Calculated properties

GGA-PBEsol predicts that CaYAu$_2$Ga$_4$ (space group Amm2, orthorhombic) has an average DOS within approximately ±0.4 eV of the Fermi level of 0.277 states/eV per atom.
HSE06 gives Co substituting for Pt in fluorite-type PtSn2 (space group Fm-3m) (1 in 8) (remark: doubtful) an average DOS within approximately ±0.4 eV of the Fermi level of 0.250 states/eV per atom.
GGA-PBEsol gives NiAl (nickel monoaluminide) (space group P2$_1$3, cubic) an average DOS within approximately ±0.4 eV of the Fermi level of 0.386 states/eV per atom.
HSE06 gives a Si substitutional on Al (14-fold site) in ScTiNi$_4$Al$_2$ (space group P4/mmm, tetragonal) (1 in 8) an average DOS within approximately ±0.4 eV of the Fermi level of 0.434 states/eV per atom.
GGA-PBEsol gives a Ca substitutional on La (11-fold site) in La$_5$Ni$_5$Cu$_2$ (space group C2/m, monoclinic) (1 in 15) an average DOS within approximately ±0.4 eV of the Fermi level of 0.679 states/eV per atom.
GGA-PBEsol gives HfTi3C2Si2 (space group Pm) an average DOS within approximately ±0.4 eV of the Fermi level of 0.436 states/eV per atom.
r²SCAN gives an Ir substitutional on Co in CrCoPt$_2$ (space group P4/mmm, tetragonal) (1 in 8) (remark: doubtful) an average DOS within approximately ±0.4 eV of the Fermi level of 0.819 states/eV per atom, an electron spin polarization in an energy window around E$_F$ of 28.46 %, a net spin magnetisation per cell of 38.6 Bohr magnetons and a maximum local spin moment of 3.030 Bohr magnetons.
PBEsol+SOC gives a Cd substitutional on Cu in Cu$_2$GeTe$_3$ (copper germanium telluride) (space group Imm2, orthorhombic) (25% Cd) an average DOS within approximately ±0.4 eV of the Fermi level of 0.223 states/eV per atom.
r²SCAN predicts that a neutral Fe vacancy (site 5 of 6) in Fe$_{14}$ZnGe (space group Cmmm, orthorhombic) (32-atom cell) has an average DOS within approximately ±0.4 eV of the Fermi level of 0.639 states/eV per atom, an electron spin polarization in an energy window around E$_F$ of -49.97 %, a net spin magnetisation per cell of 71.24 Bohr magnetons and a maximum local spin moment of 2.927 Bohr magnetons.
AM05 predicts that a neutral V vacancy in NbVAl2 (space group P4/mmm) (32-atom cell) has an average DOS within approximately ±0.4 eV of the Fermi level of 0.647 states/eV per atom.
GGA-PBEsol predicts that a Li substitutional on Ag in AuAgIn$_4$ (space group P4/mmm, tetragonal) (1 in 4) has an average DOS within approximately ±0.4 eV of the Fermi level of 0.341 states/eV per atom.
HSE12s gives a Ni substitutional on Ir (next to 12 Ir) in RuIr (space group P$\bar{6}$m2, hexagonal) (25% Ni) an average DOS within approximately ±0.4 eV of the Fermi level of 0.683 states/eV per atom.
HSE12 gives a Cs substitutional on Ba in BaRhIrSn$_2$ (space group I$\bar{4}$m2, tetragonal) (1 in 5) an average DOS within approximately ±0.4 eV of the Fermi level of 0.227 states/eV per atom.
BLYP predicts that a neutral Ge vacancy in Y4GeSnSe2 (space group I-4m2) (32-atom cell) has an average DOS within approximately ±0.4 eV of the Fermi level of 0.312 states/eV per atom.
v2-sregTM predicts that ordered Zr$_2$Ge$_{0.5}$Si$_{0.5}$ (space group P4/mcc, tetragonal) has an average DOS within approximately ±0.4 eV of the Fermi level of 0.578 states/eV per atom.
r2SCAN+rVV10+SOC gives a substitutional Hf impurity at the Nb site (next to 3 C and 3 N) in trigonal CMoN2Nb2 (space group P3m1, trigonal) (1 out of 8) an average DOS within approximately ±0.4 eV of the Fermi level of 0.244 states/eV per atom.